DFT results

the study of adsorption in HSE06 (starting from r2SCAN's structures) predicts that the (001) facet of Nb3Cu (space group P4/nmm) has an adsorption energy of O by HSE06 of -1.35 eV.

r²SCAN gives the (10-11) facet of MoTeO6 (space group R-3) (remark: may be polar) a surface energy of 1.0 J/m².

r²SCAN gives Ta3SbSe6 (space group P6322) a bulk modulus of 65 GPa.

r²SCAN gives LaAl2N3 (space group Cmc21) a shear modulus of 74 GPa and a Young's modulus of 192 GPa.

r²SCAN predicts that Y6Mg23H (space group Fm-3m) has a density of 2.54 g/cm³, a cohesive energy of 2.30 eV/atom and a states at Fermi level of 0.642 per eV per atom.

RPBE gives the (001) facet of Pd3Te (space group I4/mmm) an adsorption energy of H by RPBE of 0.14 eV.

r²SCAN predicts that Nb2Ni8TlBi2 (space group I4/mmm) has a formation energy of -0.1 eV per atom.

r2SCAN+rVV10 predicts that α-Na2S2 (space group P-62m) has a formation energy of -1.0 eV per atom. When it is measured, the formation enthalpy is -48.1 kcal/mol for NaS (298 K).

r²SCAN predicts that the (110) facet of cubic La2O3 (space group Ia-3) has a surface energy of 0.9 J/m².

r²SCAN predicts that ZrRh2Pd2 (space group Cmmm) has a volume of 15 Å³ per atom.

r²SCAN gives fluorite-type PbO2 a shear modulus of 31.6 GPa and a Young's modulus of 89.1 GPa.

r²SCAN predicts that Cr4B3N (space group Cmcm) has a bulk modulus of 277 GPa.